First-principles data

rev-vdW-DF2//r2SCAN+rVV10 run on hydroxylated rutile-type SnO2(110) with 4.7 μ1-OH and 4.7 μ2-OH per nm², reaction O-H* + MoOCl4 → O-MoOCl3* + HCl, slab cell with a surface area of 1.29 nm² (remark: r2SCAN+rVV10 missed its lab check on barriers; a higher saddle may lie on the way; a lower path may exist; other bonds change too; sensitive to the slab's thickness; the products lie above the transition state; the saddle covers only an earlier part of the step; the saddle covers only part of the step; the saddle may be that of another motion) finished: largest barrier from a minimum on the path itself = 0.17 eV